First-principles data

Q: What does ωB97M-V without VV10//ωB97X-D3(BJ) give for gaseous WF5 (name: tungsten pentafluoride)?
A: The μ_tot is 0.72 D.

Q: What does HSE06 on r²SCAN geometries give for a metal with a share of the trapped electrons at interstitial H (charge -1; with two electrons trapped on metals) in InGaZnO4 (amorphous, low density, 5.24 g/cm³) (remark: such values missed their lab check; a learned potential made the glass; most sites include a lasting rearrangement of the glass; most sites are probably less stable than at charge +1)?
A: The ⁷¹Ga QCC magnitude (C_Q), avg. of 10 sites where the metal is Ga is 23.0 MHz, the minimum magnitude of C_Q(⁷¹Ga) over 10 such Ga sites is 12.5 MHz, the max abs(C_Q) of ⁷¹Ga for 10 sites with Ga as that atom is 36.4 MHz and the 1σ site-to-site scatter of the unsigned ⁷¹Ga quadrupole coupling C_Q (e²qQ/h) for 10 sites where the atom in question is Ga is 8.9 MHz.

Q: What does harmonic transition-state theory on RPBE//rev-vdW-DF2 give for the surface reaction MoO(OH)I2(ads) + H(ads) → MoOI2(ads) + H2O(ads) on Mo(111) (remark: a bond is so stretched that an adsorbate may be little more than its pieces; the barrier may be far too high, as the path may not begin at the reactant's lowest pose; probably too high; only an estimate, as no saddle converged)?
A: The log10 of the reverse rate coefficient in s⁻¹ per surface site at 300 °C, for unit coverages of the reacting species is 0.6.

Q: What does r²SCAN+rVV10 give for tetragonal (P42/nmc) Hf0.5Zr0.5O2 with La on 6.25% of the cation sites and compensating vacancies on 1.56% of the O sites (clamped to the polar phase's (001) plane at -1% biaxial strain, in its own lowest orientation, one quasi-random Hf15Zr15La2O63 cell) (remark: the tetragonal cell is distorted, and is tetragonal only on average)?
A: The CN_eff(La) is 7.1, the d_mean(La), bond length is 2.413 Å, the CN_eff(Hf) is 6.4, the d_mean(Hf), bond length is 2.119 Å, the CN_eff(Zr) is 6.7 and the d_mean(Zr), bond length is 2.149 Å.

Task: estimate the rev-vdW-DF2//r²SCAN+rVV10 result for the reaction Zr(CH3)* + F* + CH4(g) → Zr(CH3)2* + HF(g) at a top Zr atom (originally bonded to 6 F) on (100)-oriented β-ZrF4 surface (in-plane supercell area: 1.54 nm2) (remark: not checked against measurements).
Answer: reaction energy of ligand uptake 2.54 eV

Task: estimate the r²SCAN result for the oxygen vacancy paired with the silicon vacancy in α-quartz SiO2 (spin magnetic moments of 0 and 1 μB in charge states +2 and +1, respectively, metastable in charge state +1) (remark: one charge is never the lowest (negative U); an unsure charge correction; this method missed its lab check).
Answer: charge-state transition level (2+/+) referenced to the VBM 2.60 eV and charge-state transition level (2+/+) under the CBM 4.01 eV

Q: What does PBEsol give for perovskite SrTiO3 with 3 Ba for Sr in 4 formula units (lowest arrangement found, (111) film clamped to the lattice of SrRuO3, space group Pm) (remark: not checked against measurements; for one orientation of the dopants)?
A: The lowest Γ-point optical phonon frequency (20-atom cell, no LO-TO splitting) is 100 cm-1 and the highest Γ-point optical phonon frequency (20-atom cell, without LO-TO splitting) is 800 cm-1.

Task: estimate the HISS result for a mercury atom occupying a zirconium lattice site in baddeleyite (ZrO2) (spin magnetic moments of 1 and 0 μB in charge states +1 and 0, respectively, metastable in charge state +1) (remark: such values missed their lab check).
Answer: luminescence band width at 0 K for capture of an electron by the defect with charge +1 0.55 eV

Q: What does scalar-relativistic r²SCAN give for the Co + W system (two neutral atoms in free space) (lowest-energy electronic state found)?
A: The HOMO eigenvalue at an interatomic distance of 1.3 Å is -3.85 eV, the HOMO eigenvalue at an interatomic distance of 1.4 Å is -3.89 eV, the HOMO eigenvalue at an interatomic distance of 1.5 Å is -3.93 eV, the HOMO eigenvalue at an interatomic distance of 1.6 Å is -3.97 eV, the HOMO eigenvalue at an interatomic distance of 1.8 Å is -4.02 eV and the HOMO eigenvalue at an interatomic distance of 2 Å is -3.77 eV.

Task: estimate the HSE06 ΔSCF on r²SCAN geometries result for a niobium atom occupying a tungsten lattice site in tungstenite (WS2) (No. 194) (2H polytype, at the measured lattice, charge -1, atom: W with 6 S at 2.40 Å, 3.2 Å from the defect) (remark: such values missed their lab check, which had only other elements).
Answer: ΔE_B(W 4f) relative to the perfect crystal -0.54 eV

Task: estimate the PBE0-D3(BJ)//ωB97X-D3(BJ) result for the gas-phase dissociative ionization e⁻ + MoClBr2 → MoClBr + Br⁺ + 2 e⁻ (remark: not checked against measurements).
Answer: 0 K thermochemical threshold energy 15.09 eV

Q: What does PBEsol give for NiAl (Pm-3m) (in shear on (123) along [11-1], other stresses relaxed)?
A: The Cauchy shear stress τ under 21% shear deformation is 10.5 GPa, the Cauchy shear stress τ under 24.5% shear deformation is 11.5 GPa, the Cauchy shear stress τ under 28% shear deformation is 11.6 GPa, the Cauchy shear stress τ under 29.8% shear deformation is 11.5 GPa and the Cauchy shear stress τ under 31.5% shear deformation is 10.9 GPa.

Q: What does DD-PBE0 give for O interstitial in amorphous In-Ga-Zn-O (In:Ga:Zn = 4:2:3) (at a site where it rests at charge 0 as a peroxide ion, with O bonded to Zn at 1.91 Å, Zn at 2.05 Å, and O bonded to In at 2.13 Å, In at 2.28 Å, In at 2.52 Å) (remark: a learned potential made the glass; not checked against measurements, and a related check on crystals missed; one site in one model)?
A: The charge-state transition level (0/2-) under the CBM is 0.63 eV and the charge-state transition level (0/2-) referenced to the VBM is 2.32 eV.

Q: What does DD-PBE0 give for substitutional F at the O site in a-InGaZnO with In:Ga:Zn = 2:1:1 (O site with O–In bonds of 2.02, 2.06 and 2.12 Å before defect formation, ε_F at the CBM, μ = ½E(F2) and ½E(O2)) (remark: a learned potential made the glass; not checked against measurements; one site in one model)?
A: The formation energy of the defect in the +1 charge state is -1.12 eV.

Task: estimate the r²SCAN result for an In atom (bonded to 5 O at 2.09 to 2.23 Å) (the lower in coupling of 2 such) in amorphous In-Ga-Zn-O (In:Ga:Zn = 2:2:1) (pristine, quenched model 5) (remark: such values missed their lab check, which had only other elements; a learned potential made the glass; the sign means little, as η is near 1).
Answer: ¹¹⁵In nuclear quadrupole coupling constant (C_Q) 171 MHz and electric-field-gradient (EFG) asymmetry η 0.96

Task: estimate the r²SCAN+rVV10 result for P42/nmc tetragonal HfO2, Sc on 6.25% of cation sites, compensating O vacancies on 1.56% of O sites (polar-phase (001) in-plane lattice, ε_∥ = -3%, this phase in its lowest-energy epitaxial orientation, single quasirandom Hf30Sc2O63 supercell).
Answer: mean Born effective charge on Sc atoms 3.96 e, mean Born effective charge on Hf atoms 5.26 e and mean Born effective charge on O atoms -2.63 e

Task: estimate the PBE0-D3(BJ)//ωB97X-D3(BJ) result for dissociative electron capture by gaseous MoO2H2 to give Mo(O)H2 + O⁻ (remark: not checked against measurements).
Answer: 0 K thermochemical threshold energy 4.93 eV

Q: What does DD-PBE0 give for fluorine substituting for oxygen in amorphous gallium zinc oxide with Ga:Zn = 1:5 (O site, originally CN = 3 with r(O–Ga) = 1.82, 1.84 Å and r(O–Zn) = 1.98 Å) (remark: a learned potential made the glass; not checked against measurements; one site in one model)?
A: The incorporation energy of ½F2 into the O vacancy (initial charge 0, final charge +1, Fermi energy at the CBM, negative if exothermic) is -3.76 eV and the incorporation energy of ½F2 into the O vacancy (initial charge +2, final charge +1, Fermi energy at the CBM, negative if exothermic) is -4.92 eV.

Task: estimate the r²SCAN+rVV10 result for the reaction C2H4(g) → C2H4* (addition to dangling bonds; one C atom bonds to each site) at two neighbouring atoms of a step's edge (bare Si and bare Si) on otherwise H-covered 4H-SiC(000-1) with bilayer steps (2.62 nm² cell) (remark: a structure isn't fully relaxed; its electronic state is in doubt).
Answer: ΔE_ZPE of the product state, referenced to the separated reactants 0.13 eV

Q: What does optB88-vdW//r²SCAN+rVV10 give for the reaction [C5H7O2]* + Ta(NMe2)5 → NMe2* + [C5H7O2]Ta(NMe2)4* (Ta(NMe2)5 = pentakis(dimethylamido)tantalum) at a full inhibitor layer of acetylacetone (enol) (bound by Hacac → C5H7O2* + ½ H2; 2.7 per nm²) on clean (110) surface of tungsten (1.48 nm² periodic slab model) (remark: not checked against measurements; from a constrained structure, not a true saddle)?
A: The E_TS relative to the separated reactants is 4.61 eV and the activation barrier from the adsorbed state is 5.60 eV.

Q: What does B2GP-PLYP-D3(BJ)//ωB97X-D3(BJ) give for the gas-phase dissociative ionization e⁻ + AlMe(OMe) → AlMe⁺ + OCH3 + 2 e⁻ (remark: not checked against measurements)?
A: The 0 K thermochemical threshold energy is 11.11 eV.

Task: estimate the transition-state theory with Eckart tunneling on PBE0-D3(BJ)//ωB97X-D3(BJ) result for the gas-phase protolysis SiH3N(CH3)2 + HCOOH → SiH2(N(CH3)2)(OCHO) + H2 (remark: the same calculation in ωB97M-V missed its lab check on rates).
Answer: log10 k at 100 °C (high-pressure limit, k in cm³ molecule⁻¹ s⁻¹) -25.5, log10 k at 200 °C (high-pressure limit, k in cm³ molecule⁻¹ s⁻¹) -23.3, log10 k at 300 °C (high-pressure limit, k in cm³ molecule⁻¹ s⁻¹) -21.9 and log10 k at 400 °C (high-pressure limit, k in cm³ molecule⁻¹ s⁻¹) -20.8

Task: estimate the a mean-field microkinetic model on RPBE//rev-vdW-DF2 (worse than guessing on published processes) result for Rh thermal ALD process [RhCl(PF3)2]2/O2/CH3OH on Rh(111) (doses: 10 Pa for 2 s then 100 Pa for 10 s then 100 Pa for 10 s, with 5 s purges) (remark: this model missed its lab check; etching; that may be false, as this functional puts deposition too far uphill; the outcome rests on a by-product's vapour pressure, which is very unsure; etching may be this functional's error).
Answer: net per-cycle Rh growth at 400 °C -1.3 atoms/nm²

Q: What does PBEsol on r²SCAN geometries give for Mg on Ru's site in amorphous Ru50Ta50 (mean over sites) (remark: not checked against measurements; a learned potential made the glass; only 2 sites gave a value)?
A: The E_f of the substitutional defect relative to bulk Mg and bulk Ru is 1.07 eV.